Computed values

Within HSE06, Cu1 Ga2 Li1 S2 Se2 (#5) (-1.2% biaxial strain parallel to (010)) (remark: without LO-TO splitting) is found to have a highest Γ-point phonon frequency of 399 cm-1.
Hf2AlC (R-3m) was studied in PET-OMAD-S (machine-learned potential), where its volume per atom equals 16.3 Å3/atom.
Within PBEsol, Ca1 Li1 Pb1 (#139) is found to have a K_0 of 30 GPa.
Within optB86b-vdW, Pd2 Pt2 Zn1 (#71) is found to have an electronic density of states near the Fermi level (within about 0.2 eV) of 1.053 states/eV per atom.
S1 Sn1 Te1 (#24) was studied in HSE06 (remark: without LO-TO splitting), where its highest Γ-point phonon frequency equals 335 cm-1.
Within PBEsol, B4 In1 N1 Sb4 (#160) is found to have a volume per atom of 17.6 Å3/atom.
LaRh2Si2P (I4/mmm) was studied in r²SCAN+SOC, where its formation energy equals -0.97 eV atom⁻¹.
Within MACE-MPA-0 (machine-learned potential), Cd1 Ga1 Zr4 (#97) (+2% strain along [110], no Poisson relaxation) is found to have an elastic strain energy of 3.516 meV atom⁻¹ and an applied uniaxial stress (σ > 0 for tension) of 2.548 GPa.
Within PET-MAD-S 1.6 (machine-learned potential), K1 Mg4 Sb3 (#166) is found to have a formation energy of -0.62 eV atom⁻¹.
Within TASK, ordered Sc0.4In0.6N (#44) is found to have a directionally averaged hole effective mass (harmonic mean) of 0.725 m_0.
Ni1 Pd1 (#166) was studied in r2SCAN, where its electronic density of states near the Fermi level (within about 0.4 eV) equals 0.716 states/eV per atom, its spin polarization ratio near the Fermi energy equals -55.57 % and its highest spin moment of any atom equals 1.016 Bohr magnetons.
Co4 Ge4 Zr3 (#71) was studied in PET-OMat-S (machine-learned potential), where its frequency of the lowest Γ-point optical mode (negative values denote imaginary frequencies) equals 61.71 cm-1.
LiNbPtZn (F-43m) was studied in PBEsol on HSE06 bands with spin–orbit coupling, where its isotropic average of the electron mobility at room temperature equals 513.1 cm2/V·s and its one-third of the trace of the hole mobility tensor at room temperature equals 836.6 cm2/V·s.
H2 K2 Te1 (#15) was studied in SCAN+rVV10, where its formation energy equals -0.71 eV atom⁻¹.
Cd3 Hg2 Mg1 S6 (#156) was studied in PET-OMAD-S (machine-learned potential), where its K_0 equals 59 GPa.
Within LDA, Ge6 Pb1 Si2 Sn7 (#6) is found to have a formation energy of 0.11 eV atom⁻¹.
Au1 O1 Rb3 (#221) (lattice fixed to that of K3AuO) was studied in r2SCAN, where its mean nearest-neighbour (NN) spacing equals 2.831 Å and its Rb-site bond length averaged over the 2 nearest neighbours equals 2.614 Å.
Ti4CO (P2/m) was studied in PBEsol, where its a equals 4.778 Å, its lattice parameter b equals 2.973 Å, its lattice parameter c equals 5.197 Å, its density equals 4.939 g/cm^3, its mean nearest-neighbour (NN) spacing equals 2.093 Å and its conventional unit-cell parameter β equals 91.76 °.
As1 Be2 P1 Sr1 (#107) was studied in HSE06, where its calculated band gap equals 1.26 eV.
Al3 Ir1 Mg2 (#166) was studied in LDA, where its electronic density of states near the Fermi level (within about 0.2 eV) equals 0.349 states/eV per atom.
chalcopyrite ZnSnAs2 was studied in r2SCAN, where its a equals 5.864 Å, its lattice parameter c equals 11.77 Å, its density equals 5.481 g/cm^3, its mean nearest-neighbour (NN) spacing equals 2.505 Å and its minimum pair distance r_min around Sn sites equals 2.623 Å. Experiment gives it a = 5.851, c = 11.704 Å (chalcopyrite, 298 K) and a density of 5.53 g/cm³ (298 K, pycnometry).
Within optPBE-vdW, Au2 Mg1 Si2 Sr1 (#164) is found to have an electronic density of states near the Fermi level (within about 0.2 eV) of 0.384 states/eV per atom.
Within PBEsol, Cr2 O1 (#164) (lattice fixed to that of V2O) is found to have a frequency of the lowest Γ-point optical mode (negative values denote imaginary frequencies) of -77.91 cm-1.
Within PBEsol, NaIF2 (P63/mmc) (remark: without LO-TO splitting) is found to have a highest Γ-point phonon frequency of 469 cm-1.